Computed values

* AgZr2 (I4/mmm): RPBE density of states within about 0.2 eV of the Fermi level 0.637 states/eV per atom, mean Fermi velocity 4.018 10⁵ m/s
* HfSiO4 (P-6m2): r²SCAN+D3(BJ)-ATM computed band gap 5.33 eV; vs measured: HfSiO4 (amorphous): band gap 6.0 eV
* TaMoN2 (P-6m2): RPBE density of states within about 0.2 eV of the Fermi level 0.412 states/eV per atom
* In7P3Sb4 (R3m): GGA-PBEsol density 5.380 g/cm³, mean distance to the nearest neighbour 2.655 Å, lattice constant a 4.414 Å, lattice constant c 75.94 Å, mean distance from the In site to its 4 nearest neighbours 2.710 Å
* HfNbN2 (C2/m): AM05 computed band gap 0.00 eV
* NbMoN2 (P-3m1), (11-20)-plane biaxial strain: +2%: WC density of states within about 0.2 eV of the Fermi level 0.420 states/eV per atom
* Mn3FeSb4 (P2/m): GGA-PBE net magnetic moment 1.38 μB/atom
* Y3Sc2GaN6 (Cm): PET-MAD-S 1.6 (machine-learned potential) shear modulus (Hill average) 101.2 GPa, Young's modulus (Hill average) 250.9 GPa
* ordered Hf0.5Zr0.5C (P4/mmm): LDA volume 12.3 Å³/atom
* Nb5Ni4As4 (I4/m): GGA-PBE formation energy -0.53 eV/atom
* ordered Si0.5Ge0.5 (Cm): rVV10 hole mass (harmonic mean over directions) 0.140 m_e
* RbCdSb (P4/nmm), (001)-plane biaxial strain: +1.2%: GGA-PBEsol (remark: without LO-TO splitting) highest zone-center phonon frequency 137 cm-1